Simulation summary

At the r²SCAN level, beta-Cs2SO4 shows a stiffness matrix element C44 of 13.6 GPa, a stiffness matrix element C55 of 13.6 GPa and a stiffness matrix element C66 of 13.7 GPa.